First-principles data

NbTaC [P3m1]
functional: PET-OMAD-S (machine-learned potential)
lowest zone-center optical phonon frequency (negative if imaginary): 28.35 cm⁻¹

MoW [Cmme]
functional: PBE
E_form: 0.00 eV/atom